Calculated properties

[GGA-PBEsol] Zr2Pt3Si4 (Cmce), (110) surface, 7.6 Å film: work function Φ = 4.56 eV
[SOGGA] YMn2PN (Cmcm), (100) surface, 3.6 Å film: work function Φ = 3.65 eV
[GGA-PBEsol] TaAuAg (110) surface (#129), 6.0 Å thick: work function Φ = 4.59 eV
[GGA-PBEsol] YFe2Ge2 (100) surface (#139), 3.9 Å thick: work function Φ = 4.29 eV
[HSE] CaNiCN, (100) thin film, ca. 9 Å thick, in the ordered crystal's own setting: work function Φ = 2.70 eV
[sX-LDA] L12 Ag3In (111) surface, 7.2 Å thick (remark: doubtful): work function Φ = 4.43 eV
[r2SCAN+SOC] Sc3Pd2Al3Si (10-10) surface (#189), 6.1 Å thick: work function Φ = 3.55 eV
[r²SCAN] V2Sn (100) surface (#139), 4.8 Å thick: work function Φ = 3.88 eV